SbSc4Te3 in No. 12 / MS-B86bl / density of states N(E) averaged over approximately EF ± 0.4 eV: 0.659 states/eV per atom
PtPd2Ni5Ge8 in Pm / WC / density of states N(E) averaged over approximately EF ± 0.4 eV: 0.324 states/eV per atom
AgAl4 in I4/m, Pb substituting for Al (site 1 of 2), 1 in 32 / HSE06 / density of states N(E) averaged over approximately EF ± 0.4 eV: 0.318 states/eV per atom
C15 ZrCo2 in Fd-3m, La substituting for Zr, 1 in 8 / optB88-vdW / density of states N(E) averaged over approximately EF ± 0.4 eV: 1.247 states/eV per atom
Hf2RhAu3 in P4mm / r2SCAN / density of states N(E) averaged over approximately EF ± 0.4 eV: 0.411 states/eV per atom
zirconium tungsten titanium telluride (Zr2WTiTe8) in No. 12 / HSE06 / density of states N(E) averaged over approximately EF ± 0.4 eV: 0.452 states/eV per atom
Pd8SSi2 in No. 2, neutral palladium monovacancy (13-fold site), supercell of 33 atoms / r2SCAN / density of states N(E) averaged over approximately EF ± 0.4 eV: 0.386 states/eV per atom
Ti6SnGePt in P-6 / r2SCAN / density of states N(E) averaged over approximately EF ± 0.4 eV: 0.943 states/eV per atom / ΔH_mix relative to Ti6Ge2Pt (P-62m) and Ti6Sn2Pt (P-62m): -6.373 meV/atom
hafnium zirconium tin nitride (HfZrSnN) in No. 187, neutral nitrogen monovacancy, supercell of 32 atoms / HSE06 / density of states N(E) averaged over approximately EF ± 0.4 eV: 0.360 states/eV per atom
intermetallic Au7Bi in No. 225, neutral hydrogen interstitial defect, supercell of 32 atoms / PBEsol / density of states N(E) averaged over approximately EF ± 0.4 eV: 0.322 states/eV per atom
TiTa2VSi8 in C2, neutral Si vacancy (next to 4 Si, 2 Ta and 2 V), 36-atom cell / PBEsol / density of states N(E) averaged over approximately EF ± 0.4 eV: 0.428 states/eV per atom
intermetallic Sc4IrCoNi2 in No. 166 / BEEF-vdW / density of states N(E) averaged over approximately EF ± 0.4 eV: 0.633 states/eV per atom
intermetallic CeNiBi in No. 216 / HLE17 / density of states N(E) averaged over approximately EF ± 0.4 eV: 1.444 states/eV per atom / degree of spin polarisation around EF: 76.68 % / largest local magnetic moment (spin contribution): 1.195 μ_B
sodium nitride (Na3N) in No. 221 / optB88-vdW / density of states N(E) averaged over approximately EF ± 0.4 eV: 0.649 states/eV per atom
intermetallic Nb3Mn5Co3Al in No. 156, neutral niobium on the manganese site (next to 3 Co, 3 Mn and 6 Nb), supercell of 36 atoms / r2SCAN (remark: doubtful) / density of states N(E) averaged over approximately EF ± 0.4 eV: 0.896 states/eV per atom / degree of spin polarisation around EF: -4.25 % / total magnetization of the cell: 17.32 μ_B / largest local magnetic moment (spin contribution): 2.378 μ_B
intermetallic NbRuCo4 in No. 216 / HISS (remark: doubtful: the cells may be in different spin or electronic states, so their differences needn't come from the stated change) / density of states N(E) averaged over approximately EF ± 0.4 eV: 0.561 states/eV per atom / degree of spin polarisation around EF: -32.29 % / largest local magnetic moment (spin contribution): 1.972 μ_B
barium gallium silicide (Ba2Ga3Si) in No. 69 / HISS / density of states N(E) averaged over approximately EF ± 0.4 eV: 0.316 states/eV per atom
intermetallic HfSc2Ru2Ga in No. 139 / PBEsol / density of states N(E) averaged over approximately EF ± 0.4 eV: 0.394 states/eV per atom / shear modulus (VRH average): 70.92 GPa / Young's modulus (Voigt–Reuss–Hill average): 182.2 GPa / maximum zone-centre phonon frequency ω_max of the modelled cell: 310.3 cm^-1 / ΔH_mix relative to Sc3Ru2Ga (P4/mmm) and Hf3Ru2Ga (P4/mmm): -23.64 meV/atom / VRH Poisson's ratio: 0.284
tantalum niobium molybdenum sulfide (TaNb2MoS8) in No. 8, neutral tantalum on the niobium site (site 1 of 2), supercell of 24 atoms / r²SCAN+D3(BJ) / density of states N(E) averaged over approximately EF ± 0.4 eV: 0.524 states/eV per atom
AgCu6 in R-3, neutral Cu-on-Ag antisite, 28-atom cell / v2-sregTM / density of states N(E) averaged over approximately EF ± 0.4 eV: 0.302 states/eV per atom
intermetallic RuPtAl2 in No. 123 / optB88-vdW / density of states N(E) averaged over approximately EF ± 0.4 eV: 0.193 states/eV per atom
ordered Ta0.625Nb0.375C in No. 166, nitrogen on the carbon site (site 1 of 4), x_N = 12.5% / BLYP / density of states N(E) averaged over approximately EF ± 0.4 eV: 0.344 states/eV per atom
intermetallic LiPtIn2 in No. 225, neutral indium monovacancy, supercell of 32 atoms / revTPSS / density of states N(E) averaged over approximately EF ± 0.4 eV: 0.287 states/eV per atom
B2 CoFe in Pm-3m, Ir substituting for Co, 1 in 16 / optPBE-vdW / density of states N(E) averaged over approximately EF ± 0.4 eV: 0.947 states/eV per atom / degree of spin polarisation around EF: -66.12 % / total magnetization of the cell: 70.49 μ_B / largest local magnetic moment (spin contribution): 2.744 μ_B
Cd4S4SeSn in No. 8, neutral sulfur monovacancy (site 3 of 4), supercell of 30 atoms / PBEsol / density of states N(E) averaged over approximately EF ± 0.4 eV: 0.159 states/eV per atom
calcium silver iridium fluoride (CaAg2IrF8) in No. 10 / PBEsol / density of states N(E) averaged over approximately EF ± 0.4 eV: 0.482 states/eV per atom / degree of spin polarisation around EF: -27.35 % / largest local magnetic moment (spin contribution): 0.395 μ_B
strontium lanthanum ruthenium germanide (SrLaRu2Ge2) in No. 99, zinc on the germanium site (site 1 of 2), 1/8 substitution / PBEsol / density of states N(E) averaged over approximately EF ± 0.4 eV: 0.644 states/eV per atom
tau-AlMn / HSE06 / density of states N(E) averaged over approximately EF ± 0.4 eV: 0.394 states/eV per atom / degree of spin polarisation around EF: -40.20 % / largest local magnetic moment (spin contribution): 3.924 μ_B [measured: AlMn (τ, P4/mmm): ordered moment = 1.94 μB (for Mn)]
intermetallic NbAu2 in No. 191, zirconium on the niobium site, 1/9 substitution / r²SCAN+D3(BJ) / density of states N(E) averaged over approximately EF ± 0.4 eV: 0.320 states/eV per atom
ILi2NiO6 in No. 146, platinum on the nickel site, 1/4 substitution / HSE06 / density of states N(E) averaged over approximately EF ± 0.4 eV: 0.122 states/eV per atom / degree of spin polarisation around EF: 86.41 % / total magnetization of the cell: 4 μ_B / largest local magnetic moment (spin contribution): 1.445 μ_B
CCr3Ge in No. 63, silicon on the germanium site, 1/6 substitution / HSEsol / density of states N(E) averaged over approximately EF ± 0.4 eV: 0.281 states/eV per atom / degree of spin polarisation around EF: -8.29 % / largest local magnetic moment (spin contribution): 1.849 μ_B
Ag8As6Ba4BiSn in No. 121 / r2SCAN (remark: doubtful) / density of states N(E) averaged over approximately EF ± 0.4 eV: 0.310 states/eV per atom